First-principles data

Crystal & Space group & Functional & Remark & Direction-averaged hole mass m_h (harmonic mean) [m_e] \\
\hline
rhombohedral CdB₂GeO₆ & R3̄, #148 & r2SCAN meta-GGA & doubtful & 1.665 \\
orthorhombic Pb₃S₂Se & Cmcm, #63 & DFT (PBEsol) & - & 0.280 \\